{"formula": "CoRuP2", "sg": "No. 11", "case": "(001) slab, slab thickness = 11.5 Å", "xc": "DFT-PBEsol", "surface energy [J/m2]": 1.9}
{"formula": "Nb3WS8", "sg": "No. 8", "xc": "HSEsol", "density of states within about 0.4 eV of the Fermi level [states/eV per atom]": 0.473}
{"formula": "Fe3Pd13", "sg": "No. 38", "xc": "DFT-HSE06", "density of states within about 0.4 eV of the Fermi level [states/eV per atom]": 0.421, "spin polarisation near the Fermi level [%]": -51.91, "largest spin moment on one atom [μB]": 3.826}
{"formula": "MgAgCu2", "sg": "I4/mmm", "case": "(100) surface, 5.8 Å film", "xc": "SCAN+rVV10", "remark": "doubtful: the k-mesh, or the interpolation on it, may be too coarse", "work function [eV]": 4.2}
{"formula": "YAuCuSi2", "case": "thin (100)-oriented layer, slab thickness of about 10 Å", "xc": "DFT-PBEsol", "lattice constant a [Å]": 4.033, "lattice constant b [Å]": 10.20, "mean distance to the nearest neighbour [Å]": 2.503, "height between the outermost atoms [Å]": 8.543}
{"formula": "MoCu3Se4", "sg": "No. 215", "case": "neutral Se on the Mo site, pure-element reservoirs, 32-atom supercell", "xc": "DFT-HSE06", "remark": "doubtful: it includes the strain energy of another functional's geometry", "formation energy [eV]": 2.5}
{"formula": "Fe13Sn2Ge", "sg": "No. 123", "xc": "PET-OMat-S (machine-learned potential)", "shear modulus (Hill average) [GPa]": 50.56, "Young's modulus (Hill average) [GPa]": 132.8, "highest zone-centre vibration of the computed cell [cm⁻¹]": 290.9, "energy of mixing from Fe13Ge3 and Fe13Sn3 in the Pm-3m structure [meV/atom]": 6.858, "Poisson's ratio (Hill average)": 0.314, "longitudinal speed of sound in a polycrystal [km/s]": 4.683}
{"formula": "MgScIr4Ga2", "sg": "P4/mmm", "case": "neutral Mg vacancy, 32-atom cell, from the pure elements", "xc": "DFT-HSE06", "remark": "doubtful: it includes the strain energy of another functional's geometry", "formation energy [eV]": 3.4}
{"formula": "Ta3Fe", "sg": "No. 223", "case": "neutral vacancy on the Fe sublattice, iron-rich, 32 atoms/cell", "xc": "DFT-HSE06", "remark": "doubtful: it includes the strain energy of another functional's geometry", "formation energy [eV]": 2.3}
{"formula": "TiAuZn2", "sg": "No. 216", "case": "(110) slab, slab thickness = 11.0 Å", "xc": "DFT-r2SCAN", "surface energy [J/m2]": 1.3}
{"formula": "InGaPAs", "sg": "Pmm2", "xc": "DFT-r2SCAN", "volume [Å³/atom]": 24}
{"formula": "Pb4Sn3S7", "sg": "No. 8", "case": "Sb incorporated on the S sublattice (site 2 of 7), 1/21 substitution", "xc": "DFT-PBEsol", "lattice constant a [Å]": 7.149, "lattice constant b [Å]": 4.144, "lattice constant c [Å]": 23.76, "mean distance from the doped site to its 6 nearest neighbours [Å]": 3.018, "change in volume per atom [%]": 0.849}
{"formula": "Fe2Co2Pd", "sg": "No. 139", "xc": "DFT-PBEsol", "volume [Å³/atom]": 12}
{"formula": "InNiO3", "sg": "No. 161", "case": "(11-20) slab, slab thickness = 5.2 Å", "xc": "HISS", "magnetic moment [μB/atom]": 0.2}
{"formula": "Sc3As2", "sg": "No. 62", "xc": "DFT-PBEsol", "density of states within about 0.4 eV of the Fermi level [states/eV per atom]": 0.817}
{"formula": "PbCd3S4", "sg": "No. 8", "case": "(010) slab, slab thickness = 4.2 Å", "xc": "DFT (LDA)", "electron affinity [eV]": 3.6}
{"formula": "ordered Hf0.5Zr0.5B2", "sg": "No. 191", "case": "(11-20) slab, slab thickness = 4.7 Å", "xc": "DFT-r2SCAN", "work function [eV]": 4.1}
{"formula": "Na5CuO2S", "sg": "P4/mmm", "case": "Ag substituting for Cu, 1 in 4", "xc": "DFT-r2SCAN", "substitution energy [eV]": 0.8}
{"formula": "YCuF6", "sg": "R-3", "case": "neutral F vacancy, 32-atom cell", "xc": "DFT-HSE06", "calculated gap between filled and empty levels [eV]": 2.373, "net spin moment of the cell [μB]": 7, "largest spin moment on one atom [μB]": 1.341}
{"formula": "Ag5Cu", "sg": "No. 38", "case": "(010) slab, slab thickness = 5.6 Å", "xc": "MEAM (force field)", "surface energy [J/m2]": 0.9}
{"formula": "ZrSnSe4", "sg": "No. 13", "case": "2D sheet, thickness 1 layer", "xc": "HSEsol", "remark": "doubtful: this k-mesh is coarse for a metal", "electron affinity [eV]": 5.5}
{"formula": "PtCu2", "sg": "No. 141", "case": "(001) slab, slab thickness = 11.1 Å", "xc": "DFT-HSE06", "density of states within about 0.2 eV of the Fermi level [states/eV per atom]": 0.300}
{"formula": "SrCa2Te3", "sg": "No. 71", "xc": "LDA (VWN)", "remark": "doubtful", "electron effective mass [m_e]": 0.35}
{"formula": "Nb2Fe3Co", "sg": "No. 166", "xc": "DFT-PBEsol", "lattice constant a [Å]": 4.684, "lattice constant c [Å]": 11.76}